| Compound | Symmetry | Case | Method | Remark | Result |
|---|---|---|---|---|---|
| Ba2AlTaO6 | Fm-3m | +1.5% uniaxial strain along [001] | PBEsol | - | cell volume per atom 12.6 Å3/atom |
| Ti5Ru3 | P4/mmm | - | vdW-DF3-opt1 | - | N(E) within ~0.2 eV of EF 0.694 states/eV per atom |
| Y2SeS2 | #12 | - | LDA | doubtful: it includes the strain energy of another functional's geometry | mixing energy relative to Y2Se3 and Y2S3 in the C2/m structure -2.203 meV per atom |
| ordered Mg0.6Zn0.4Se | #166 | - | r²SCAN+D3(BJ)-ATM | - | enthalpy of formation -1.09 eV/atom |
| RuAuZn2 | P4/mmm | - | vdW-DF3-opt1 | - | lowest optical phonon frequency at Γ (imaginary shown as negative) 100.2 cm⁻¹ |
| Sn4PbSe5 | I4/m | at 8 GPa | MACE-MPA-0 (machine-learned potential) | - | lowest optical phonon frequency at Γ (imaginary shown as negative) 33.74 cm⁻¹ |
| B2Cl3I3 | Pm | at 1.5 GPa | r²SCANh | - | calculated minimum vertical band gap 3.973 eV |
| LuZr3N4 | #221 | - | HSE06 | doubtful: it includes the strain energy of another functional's geometry | enthalpy of formation -1.86 eV/atom |
| MgZn3S3Te | #38 | - | rMS-RPBEl | - | enthalpy of formation -0.78 eV/atom |
| CaGe2Ir2 | #139 | - | r2SCAN | - | ρ × λ parallel to the c axis 10.76 10⁻¹⁶ Ω m² |
| SrO | Pm-3m | - | RPA@r²SCAN | - | E − E_rocksalt 384.5 meV per atom |
| HgCd2S3 | #119 | - | PBEsol | - | cell volume per atom 25.0 Å3/atom |
| SrCaAuSb | #216 | - | MACE-MPA-0 (machine-learned potential) | - | Hill shear modulus 18.77 GPa; Hill Young's modulus EH 48.33 GPa; c11 76.18 GPa; c12 18.82 GPa; c44 14.04 GPa; ν (Hill average) 0.288 |
| HfZr2Pt3Ni3Zn3 | #44 | - | PBEsol | doubtful: the cell and its end members may not have kept one structure | mixing energy relative to HfPtNiZn and ZrPtNiZn in the F-43m structure -0.035 meV per atom |
| CaRh3InGe | P-6m2 | - | PBEsol | without LO-TO splitting | highest optical phonon frequency at Γ 276 cm⁻¹ |
| ordered Cd0.75Zn0.25S | #38 | - | LDA | - | cell volume per atom 22.2 Å3/atom |